formula	space group	system	theory	remark	substitution energy [eV]
Na₁₀SrSn₁₂	I-43m	point defect Pb_Sn, 1 out of 24	r2SCAN+SOC	doubtful: it includes the strain energy of another functional's geometry	0.02
Sr2Zn2P3	P-1	Sn substituting for P (4-fold site), 1 in 12	r2SCAN meta-GGA	-	2.16
NaMgLaWO6	C2/m	Rb substituting for Na, 1 in 4	r2SCAN meta-GGA	-	0.26
In2Al2N3P	Pm	As substituting for N (site 1 of 3), 1 in 12	DFT (PBEsol)	-	0.22
HgTe	F-43m	Se substituting for Hg, 1 in 16	DFT (PBEsol)	-	1.47
CaSnO₃	R-3	point defect Fe_Sn, 1 out of 8	r2SCAN meta-GGA	-	2.24
Ge₄Si	Cm	point defect B_Si (site 2 of 2), 1 out of 6	r2SCAN meta-GGA	doubtful	0.89
Zr2S	P63/mmc	Sn substituting for Zr, 1 in 16	PET-OMat-S (machine-learned potential)	-	0.85
wurtzite ZnS	-	point defect C_Zn, 1 out of 24	MACE-MPA-0+D3(BJ) (machine-learned potential)	-	5.53
Y2AgCu4Ga3	C222	Sn substituting for Ga (4-fold site), 1 in 9	TM	doubtful: it includes the strain energy of another functional's geometry	-0.25
LaYIn₆	P4/mmm	point defect Al_In (next to 8 In, 2 La and 2 Y), 1 out of 24	PET-MAD-S 1.6 (machine-learned potential)	-	0.36
Y₅Te	P4/mmm	point defect Br_Te, 1 out of 4	optB88-vdW	doubtful: it includes the strain energy of another functional's geometry	0.23
monoclinic Ga₂S₃	Cc	point defect Hf_Ga (site 2 of 2), 1 out of 12	PET-OMat-S (machine-learned potential)	-	-1.20
Zn₃SSeTe	Imm2	point defect P_Se, 1 out of 5	DFT-LDA	doubtful: it includes the strain energy of another functional's geometry	1.57
Hf₃Pd₄Bi₂Sb₂	Fmm2	vanadium at the Hf position (site 2 of 2), 1 out of 9	r2SCAN+D3(BJ)-ATM	doubtful: it includes the strain energy of another functional's geometry	2.03
Nb₄C₂SiGe	P-6m2	point defect O_C, 1 out of 8	r2SCAN meta-GGA	-	-1.30